Calculated properties

crystal  symmetry  system  observed  functional  remark  result
crystalline ZrF$_4$  C2/c  etch reaction ZrF4(s) + H2O(g) → ZrF3(OH)(g) + HF(g)  -  RPBE//r2SCAN+rVV10  only r2SCAN+rVV10 has a lab check's verdict  energy change of the overall reaction per etched atom 0.94 eV
amorphous SiO2 of ordinary density, built by bond switching  -  reaction Si-O + H2 → Si-H + H-O of one molecule with one Si-O bond, at one 1.6 Å bond picked as typical, with the attacked Si bonded to 4 O, and the leaving O to 2 Si at an angle of 147° to the bond  -  r2SCAN on r2SCAN+rVV10 geometries  the same calculation in r2SCAN+rVV10 missed its lab check on reaction energies; the glass is a bond-switching model  overall reaction energy from the free gas molecule and guest-free glass to the product (negative if downhill) 1.61 eV
a 6-atom Pd cluster on Al(111)  -  lowest form found, unreacted with the surface  -  RPBE  the same calculation in r2SCAN+rVV10 missed its lab check; a larger cell may hold a lower, longer shape; rests on an intact structure that is metastable against reacting with the surface  binding energy per atom relative to isolated adatoms (positive = bound) 0.09 eV; reaction energy for cluster(N) → cluster(N−1) + isolated adatom, all adsorbed 0.14 eV; cluster binding energy per atom with respect to atoms in vacuum (> 0 if bound) 3.80 eV; E_4 + E_2 − E$_N$ (adsorbed clusters, N the total number of atoms) 0.18 eV; E_3 + E_3 − E$_N$ (adsorbed clusters, N the total number of atoms) 0.15 eV
Si(100)-2×1 slab with the dangling bond of every dimer atom saturated by one H  -  reaction Si-H* + B(OEt)3 → Si-B(OEt)2* + EtOH (ligand exchange on a hydrogen-ended surface), computational cell spanning 1.18 nm^2  -  r2SCAN+rVV10  -  final-state B–Si bond length (new bond) 2.05 Å
P at the Ru(0001)/bilayer graphene coincidence interface  -  1 solute per 0.82 nm², 13:16 surface-cell coincidence, twist 13.9°, graphene strain -1% and -1%  -  rev-vdW-DF2  the same calculation in r2SCAN missed its lab check; an idealized interface, with no sites tried inside the graphene  Rice-Wang ΔW$_{sep}$ per solute, solute retained on the cleaved Ru surface (< 0 embrittling) -0.66 eV
clean Ru(0001)  -  band of the skeletal bend at Ti bonded to three N and three Ru (one mode per cell) at the reacting site after the step Ti(NMe2)4 → Ti(NMe2)3* + NMe2*, slab model with a cell area of 1.0 nm²  -  rev-vdW-DF2  not checked against measurements; the product may have lower forms  IR intensity per cell with the field normal to the surface 0.4 km/mol
amorphous ternary oxide containing indium and zinc in a mole ratio of 2 to 1  -  O atom (bonded to 3 In and 1 Zn; 3.62 Å from the defect) at an O vacancy (charge 0; the missing O was bonded to 3 In; nearest metals In at 1.9 Å, In at 2.0 Å, In at 2.5 Å, Zn at 3.0 Å and Zn at 3.1 Å)  -  r2SCAN  such values missed their lab check; a learned potential made the glass  ¹⁷O quadrupolar coupling constant C_Q 3.76 MHz; asymmetry parameter of the nuclear quadrupole interaction 0.70
gas-phase dissociative electron attachment e⁻ + S(OiPr)2 → S(OiPr) + OiPr⁻  -  -  -  r2SCAN-D4//ωB97X-D3(BJ)  not checked against measurements  thermochemical threshold at 0 K 0.89 eV
bare Ni(111)  -  ordered monolayer of the phosphonic acid C8H19O3P (R-PO(OH)2 → RPO3* + H2, R = octyl), 3.21 molecules per nm², 1 per cell  -  BEEF-vdW on rev-vdW-DF2 geometries  not checked against measurements; uncertain by about 0.2 μB  spin moment change Δm$_s$ of the FM slab on coating 0.5 μB per molecule
zinc-blende SiGe  F-43m  interstitial F next to interstitial O, an ordered alloy, charge +1, Cs symmetry, local vibrational mode: the 3rd highest of 5, mainly a stretch of Ge-O  -  HSE06 at r2SCAN's lattice  -  ω$_{harm}$ (64-site cell, 1 k-point) 582 cm-1
α-AlF$_3$(01$\bar{1}$2) carrying one AlF$_3$ adspecies  -  ligand transfer F* + SOCl2 → Cl* + SOFCl, which hands Cl to the added Al atom (originally bonded to 5 F), in-plane supercell area: 1.92 nm2  -  ωB97M-V//r2SCAN+rVV10  r2SCAN+rVV10 missed its lab check on barriers; a lower path may exist; the barrier may be largely the molecule's release from another site  E(TS) − E(adsorbed state) 2.65 eV; E$_{TS}$ relative to the separated reactants 1.05 eV; energy barrier of the back reaction from the adsorbed products 2.18 eV
amorphous In-Ga oxide (In:Ga = 1:2)  -  O atom (neighbours Ga at 1.81 Å (which has 4 O), Ga at 1.90 Å (5 O), In at 2.08 Å (5 O)), defect-free, quenched sample 8  -  r2SCAN ΔSCF  not checked against measurements; a learned potential made the glass  O 1s core-level binding energy shift relative to the O average in the defect-free film -0.19 eV
gaseous ZrFCl2  -  name: dichlorofluorozirconium  -  binary-encounter-Bethe (BEB) theory on G0W0 levels//ωB97X-D3(BJ)  not checked against measurements  σ$_{ion}$ (total, electron impact, 70 eV) 12.2 Å²; σ$_{ion}$ (total, electron impact, 100 eV) 11.9 Å²; σ$_{ion}$ (total, electron impact, 200 eV) 9.52 Å²; σ$_{ion}$ (total, electron impact, 500 eV) 5.63 Å²; σ$_{ion}$ (total, electron impact, 1000 eV) 3.43 Å²
a regular Si-O bond near the interface of amorphous SiO2 on β-Ga2O3(-201)  -  1.7 Å into the amorphous SiO2 from interface 1, total charge 0, reaction: Si-O + H2 → Si-H + H-O  -  r2SCAN+rVV10  one path at one site in one model; the bonds that change differ from those named; an end point may not be fully relaxed; the reactants have a lower arrangement; not checked against measurements  reaction energy, ΔE -0.38 eV
near-interfacial C-site Si in the SiO$_2$/4H-SiC(11$\bar{2}$0) system  -  distance to interface 1: 0.5 Å, within 4H-SiC, site coordination: 4 Si  -  HISS  one site in one model; a metastable level in HSE06; includes a wider rearrangement of the stack; involves a charge that breaks a bond of the interface's own; the same calculation in HSE06 missed its lab check  +2/+1 CTL referenced to the 4H-SiC VBM 1.37 eV; +1/0 CTL referenced to the 4H-SiC VBM 0.78 eV; -1/-2 CTL referenced to the 4H-SiC VBM 3.30 eV
reaction Al(hfac)Cl* → Al(hfac)* + Cl* on Al/Cu-terminated η2-CuAl(001) (axes b < c < a)  -  hfac: hexafluoroacetylacetonate  -  r2SCAN+rVV10//rev-vdW-DF2  the same calculation in rev-vdW-DF2 missed its lab check  activation energy from the adsorbed reactant 0.91 eV
hexagonal lanthanum oxide  P$\bar{3}$m1  O vacancy defect complexed with the H interstitial, charge -3, spin 1, on the O site with 4 La at a mean 2.39 Å, about C3v symmetry, nucleus: La with 7 O at 2.34 to 2.76 Å, 4.02 Å from the atom with the most spin, mean of 6 alike  -  HSE06  not fully relaxed  Voronoi spin population of the atom 0.003 electrons; N$_d$↑ − N$_d$↓ in the atom's PAW sphere 0.002 electrons; f-orbital spin population in the atom's PAW sphere 0.001 electrons
one Br atom on free-standing pristine graphene  -  at the transition state for passing through  -  RPBE-D3(0) on r2SCAN+rVV10 geometries  bonds of the sheet break open  total spin magnetic moment 1 μB
monoclinic HfO2  P21/c  F on O's site next to Sc on Hf's site, charge -1, spin 1/2, on the O site with 3 Hf at a mean 2.08 Å, about C1 symmetry, nucleus: Sc with 6 O at 2.05 to 2.31 Å and 1 F at 2.19 Å, part of the defect, 4.21 Å from the atom with the most spin  -  PBEsol on HSE06 geometries  not checked against measurements  C$_Q$(⁴⁵Sc) -18.9 MHz
cubic gallium arsenide  -  Fe incorporated on the Ga sublattice, M$_{tot}$ = 5 μ_B at q = 0, M$_{tot}$ = 4 μ_B at q = -1  GaAs (F-43m): defect level above the valence band = 0.46 eV (for Fe, single acceptor (0/-)), defect level below the conduction band = 0.85 eV (for Fe, 218 K, acceptor, substitutional, DLOS)  HISS  this method missed its lab check  (-/0) defect level above the top of the valence band 0.16 eV; (-/0) defect level below the bottom of the conduction band 1.56 eV
slab of Ge(100)-(2×1) with one OH and one H bonded to every dimer, OH lining one side of the row and H the other  -  etch step (*Ge)2(*GeH)Ge(OH) + HBr(g) → (*Ge)2(*GeH)GeBr + H2O(g) (HBr replacing OH), the Ge whose 1.80 Å bond is severed, initially bonded to O (1.80 Å) and Ge (2.44, 2.45, 2.52 Å), simulation cell of 1.28 nm²  -  HSE06-D3(BJ)//r2SCAN+rVV10 with a ωB97M-V cluster correction  r2SCAN+rVV10 missed its lab check on barriers; a higher saddle may lie on the way; the saddle covers only a later part of the step; the saddle covers only part of the step  energy barrier for the back reaction from the adsorbed product complex 0.74 eV
cubic ordered Mg$_{0.125}$Zn$_{0.875}$Se  F$\bar{4}$3m  Mn incorporated on the Zn sublattice, ordered alloy, Wyckoff position 4b coordinated by 4 Se atoms at 2.47 Å on average, in the growth limit that minimizes the defect formation energy, with Mn and Zn chemical potentials of -1.87 and -1.55 eV referenced to the pure elements  -  r2SCAN with HSE06 band edges  the defect may not keep this charge in a larger cell; not checked against measurements  defect formation energy at the valence band maximum (q = +2) 0.48 eV; defect formation energy at the valence band maximum (q = +1) 0.15 eV
Ar diffusion along the Σ11 (113)[1$\bar{1}$0] symmetric tilt grain boundary in fcc Rh  -  -  -  RPBE  the same calculation in r2SCAN missed its lab check  ΔE$_{sub}$ of Ar relative to the most stable Ar state there 0.33 eV; relative energy of the substitutional Ar–vacancy pair on Rh sites, referenced to the most stable Ar state there 0.00 eV
amorphous ternary oxide containing gallium and zinc in a mole ratio of 1 to 5  -  Zn atom (bonded to 4 O; 3.30 Å from the defect) (the lower in coupling of 2 such) at an O vacancy holding one H (charge -1; as H on metal; the missing O was bonded to 1 Ga and 3 Zn; nearest metals Ga at 1.6 Å, Zn at 1.7 Å, Zn at 2.1 Å, Zn at 2.2 Å and Zn at 3.0 Å)  -  r2SCAN  such values missed their lab check; a learned potential made the glass; it may ionize in a larger cell; metals trap two of the electrons, and in HSE06 such forms are almost never as stable as charge +1  zinc-67 quadrupolar coupling C_Q -18.3 MHz; asymmetry parameter of the nuclear quadrupole interaction 0.34
diffusion of subsurface N toward the Mo(100) surface  -  N areal density 1.3 nm⁻², from the energetically preferred site 2.15–4.3 Å below the surface to that in the top 2.15 Å  -  r2SCAN+rVV10 on rescaled rev-vdW-DF2 geometries  the same calculation in rev-vdW-DF2 missed its lab check  energy barrier for the entire pathway, neglecting zero-point vibrational energy 1.06 eV
metal-insulator-metal stack of monoclinic (010) HfO$_2$ with (001) TiN electrodes  -  O atom (bonded to 3 Hf at 2.02 to 2.26 Å; 2.4 Å from the defect's centre; 4.5 Å into the monoclinic HfO2(010) from the electrode's outer plane) at an O vacancy (4.4 Å into the monoclinic HfO2(010) from the electrode's outer plane) in a stack  -  PBEsol ΔSCF on r2SCAN geometries  atoms' shifts narrowly missed their lab check; one small model of the interface; the stack has a lower, rebuilt form; the oxide's binding energies are probably too high  Fermi-level-referenced O 1s binding energy (calibrated with one measured line) 531.08 eV
the aqueous cleavage of the Ge-Ge bond of GeH3-GeH3 (a cluster model of germanium) by F⁻ with NH4⁺  -  3 further explicit waters, etchant at 1 mol/L, its parts already together, direct path with no adduct  -  ωB97M-V/SMD//B3LYP-D4  this method missed its lab check  relative Gibbs energy of the pre-reactive complex (25 °C, separated reactants as zero) 29.7 kJ mol⁻¹; Gibbs energy of I1 relative to the free reactants, bond broken and a new group on the center, at 25 °C 132.7 kJ mol⁻¹; second-intermediate free energy referenced to the free reactants (bond broken, entering group bonded to the centre, 25 °C) 133.0 kJ mol⁻¹; G(TS3, H transfer) − G(isolated reactants) at 25 °C 150.1 kJ mol⁻¹; G(product complex) − G(separated reactants) at 25 °C 59.8 kJ mol⁻¹
GaAlAs2 (P-4m2) with Be on 12.5% of the Ga sites (1.4×10²¹ cm⁻³)  -  ordered alloy, periodic array of neutral dopants, at the undoped r2SCAN lattice, no spin-orbit coupling  -  r2SCAN  not checked against measurements  ΔE of the lowest split CBM level (doped minus undoped) 0.061 eV; unfolded spectral weight of the lowest component of the split conduction band minimum 50 %; doping-induced energy shift of the second level from the bottom of the split CB edge manifold 0.294 eV; fraction of conduction-band-edge spectral weight in the second lowest of the split levels 46 %
AlN(10$\bar{1}$0) with each surface Al terminated by one F and each surface N by one H  -  etch step *NH + HI(g) → I (on 1 Al) + *NH-H (HI splitting its H-I bond), lateral cell size: 0.93 nm²  -  transition-state theory on r2SCAN+rVV10  not checked against measurements  log10 of the reaction rate per free site in s⁻¹ from the gas phase at 1 Torr and 25 °C -32.8; log10 of the reaction rate per free site in s⁻¹ from the gas phase at 1 Torr and 250 °C -17.9; log10 of the reaction rate per free site in s⁻¹ from the gas phase at 1 Torr and 600 °C -9.8; log₁₀ of the surface reaction rate constant k (s⁻¹) from the adsorbed state at 25 °C -29.6; log₁₀ of the surface reaction rate constant k (s⁻¹) from the adsorbed state at 250 °C -12.0; log₁₀ of the surface reaction rate constant k (s⁻¹) from the adsorbed state at 600 °C -2.6
rutile tin dioxide  -  Pt incorporated on the Sn sublattice, charge +1, spin 1/2, about D2h symmetry, nucleus: Sn with 6 O at 2.06 to 2.11 Å, 3.73 Å from the atom with the most spin, mean of 4 alike  -  HSE06  the isotropic part lacks core polarization  isotropic component of the tin-119 hyperfine tensor 7.52 MHz; ¹¹⁹Sn dipolar hyperfine coupling T (A∥ = a$_{iso}$ + 2T) -0.25 MHz
tetragonal titanium trialuminide  I4/mmm  Cd diffusion via vacancies, Al-substitutional, in a pair with V_Al, rich limits at Δμ$_i$ = 0 or zero vacancy formation energy, whichever is reached first, without other compounds  -  r2SCAN  this method missed its lab check; an upper bound; diffusion in real samples may be far faster  diffusion activation energy at the equilibrium vacancy concentration under Ti-rich conditions 2.80 eV; diffusion activation energy at the equilibrium vacancy concentration under Al-rich conditions 3.38 eV
rearranged model of NH$_2$- and NH-bearing amorphous Si$_3$N$_4$ with HF adsorbed at an areal density of 3.4 nm⁻²  -  in-plane supercell area: 1.16 nm2  -  r2SCAN+rVV10  a rebuilt layer, which a real surface needn't reach; one patch of a glass that a learned potential made; the starting surface has a lower form  surface-modification-induced change in vacuum level relative to the electrostatic potential at the slab center -0.16 eV